We ran r2SCAN+rVV10 on C₁₃H₁₀ClNO (space group P-1) and found that its ΔH_f is -0.11 eV per atom.